First-principles data

AuPd (#166) (-1% (0001) biaxial strain) was studied in GGA-PBEsol, where its strain normal to the (0001) plane equals 1.034 %.

AlGa2ScO6 (#146) (-1.5% (0001) biaxial strain) was studied in GGA-PBEsol, where its strain normal to the (0001) plane equals 1.196 %.

Within GGA-PBEsol, Sr3GeS (P3m1) (+1% biaxial strain in the (0001) plane) is found to have a strain normal to the (0001) plane of 0.011 %.

wurtzite H4NF (+0.5% (0001) biaxial strain) was studied in LDA, where its strain normal to the (0001) plane equals -0.686 %.

Within PBE+D3(BJ), Bi3TeSe2 (#164) (+1.5% (0001) biaxial strain) is found to have a strain normal to the (0001) plane of -1.713 %.

TiSiC2 (#186) (-1% (0001) biaxial strain) was studied in GGA-PBE, where its strain normal to the (0001) plane equals 0.871 %.

Within GGA-PBEsol, Hf2Ti2AlN3 (P-3m1) (-0.75% biaxial strain in the (0001) plane) is found to have a strain normal to the (0001) plane of 0.515 %.

Within rVV10, hexagonal GeSb4Te7 (#164) (-2% (0001) biaxial strain) is found to have a strain normal to the (0001) plane of 2.201 %.